Calculated properties

Crystal, Symmetry, Method, Result
Zr5Mo2Ge2C6, P63/mmc, DFT-LDA, formation energy -0.7 eV/atom
ScTi5N4(20-3) surface, C2/m, r2SCAN meta-GGA, surface energy 2.0 J/m2
stannite-type Cu2CdSiTe4, -, r2SCAN+rVV10, volume 28 Å³/atom
AgVWO6, P-1, r2SCAN meta-GGA, density 6.25 g/cm³; energy above competing phases 12 meV/atom; cohesive energy 5.66 eV/atom